Calculated properties

At the HSE06 level, antimony on the hafnium site in ordered Hf₀.₅Zr₀.₅O₂ (space group Pc) (polar orthorhombic phase, Hf and Zr in alternate (001) planes, charge -2, spin 1/2, about C1 symmetry, nucleus: Sb with 5 O at 2.04 to 2.45 Å, part of the defect, 3.32 Å from the atom with the most spin) (remark: this charge is never the stable one; a lower, rearranged state exists) shows an atomic f spin population ρf (PAW sphere) of 0.001 electrons.